DFT results

N on O's site in amorphous In-Ga-Zn oxide (In:Ga:Zn = 5:1:6) by HSE06 (relaxed in HSE06) (remark: a learned potential made the glass; not checked against measurements, and a related check on crystals missed) -> standard deviation over sites of the effective correlation energy U 0.51 eV